Computed values

Calculations on SrZrO₃ (perovskite, 8 f.u. cell, 2 Hf in place of Zr) (one quasi-random cell, stress-free, space group P21/m, pseudocubic axes a ≤ b ≤ c, single domain at 0 K and fixed strain) with r²SCAN+rVV10 with PBEsol's Born charges and ε∞ (remark: this method missed its lab check) yield a static relative permittivity εr (lowest principal value) of 29.9, a middle eigenvalue of ε_static of 33.7 and a maximum principal static relative permittivity of 34.0.

Calculations on an O atom (bonded to 1 In and 2 Ga; 3.09 Å from the defect) at an O vacancy holding one H (charge +1; as H on metal; the missing O was bonded to 3 Ga; nearest metals Ga at 1.7 Å, Ga at 2.0 Å, Ga at 2.3 Å, Ga at 3.3 Å and In at 3.5 Å) in amorphous indium gallium oxide with an atomic In:Ga ratio of 1:1 with HSE06 on r²SCAN geometries (remark: such values missed their lab check; a learned potential made the glass) yield a ¹⁷O C_Q of 5.51 MHz.

Calculations on the etch step (*N)SiF3 + HF(g) + HF(g) → *NH + HF(g) + SiF4(g) (HF breaking the last Si-N back bond, with a second HF as the proton's relay; once the site has reacted with 2 HF) on β-Si₃N₄(0001) with F and NH coverages of 6.0 and 6.0 nm⁻² (1.50 nm² cell) with r²SCAN+rVV10 yield a new N-H bond length in the product of 1.01 Å.

With CCSD(T)//ωB97X-D3(BJ), we obtain for gaseous CoCl2(NCMe) (name: (acetonitrile)dichlorocobalt) (remark: not checked against measurements) a vertical ionisation energy (VIE) of 9.19 eV, an adiabatic ionization potential of 8.85 eV, a vertical EA of 1.37 eV and a VDE of the anion (dissociated into weakly bound fragments) of 3.15 eV.

With rev-vdW-DF2//r²SCAN+rVV10, we obtain for the etch step (*Si)(*SiH)2SiH + H2O(g) + NH3(g) → (*Si)(*SiH)2Si(OH) + H2(g) + NH3(g) (H2O replacing H, with NH3 as the proton's relay) on Si(110), with one H on each top Si atom (1.25 nm² cell) (remark: not checked against measurements) a pre-reaction coadsorption energy of the two molecules (negative values indicate binding) of -0.58 eV, an overall reaction energy (isolated reactants to isolated products) of -0.61 eV, a reaction energy ΔEr (free reactants to adsorbed products, desorption excluded) of -0.71 eV and an energy to remove the two co-adsorbed product molecules to the gas phase of 0.10 eV.

With G0W0@ωB97X-D3(BJ)//ωB97X-D3(BJ), we obtain for gaseous LaCl3(AsH3) (name: (arsine)trichlorolanthanum) (remark: not checked against measurements) a negative of the energy of occupied level 1 relative to vacuum, counted from the highest, degenerate levels grouped of 11.0 eV, a negative of the energy of occupied level 2 relative to vacuum, counted from the highest, degenerate levels grouped of 11.0 eV, a negative of the energy of occupied level 3 relative to vacuum, counted from the highest, degenerate levels grouped of 11.4 eV, a negative of the energy of occupied level 4 relative to vacuum, counted from the highest, degenerate levels grouped of 11.8 eV, a negative of the energy of occupied level 5 relative to vacuum, counted from the highest, degenerate levels grouped of 12.0 eV and a negative of the energy of occupied level 6 relative to vacuum, counted from the highest, degenerate levels grouped of 14.5 eV.

With HSE06, we obtain for the Ge_Zr–N_O center in monoclinic zirconium oxide in P2₁/c, No. 14 (charge 0, spin 1/2, on the O site with 3 Zr at a mean 2.09 Å, about C1 symmetry, nucleus: Zr with 6 O at 2.05 to 2.31 Å and 1 N at 2.25 Å, 2.25 Å from the atom with the most spin) (remark: this charge is never the stable one; the isotropic part is numerically unsure by about 3 MHz; the isotropic part lacks core polarization) an isotropic ⁹¹Zr HFCC of 14.1 MHz.

Calculations on the intermediate in the aqueous oxidation of the Al-Sb bond of AlCl₂(H₂O)-SbH₂ (a cluster model of AlSb) by H₂O₂ (3 further explicit waters, etchant at 1 mol/L, multistep oxidation; at this point: with the bond whole and a new group other than water on the metal) with ωB97M-V/SMD//B3LYP-D4 yield a Wiberg bond order between the central Al and the leaving Sb of 0.84, an IAO atomic charge at the Al centre of 0.92 e and an IAO charge on the leaving Sb of -0.05 e.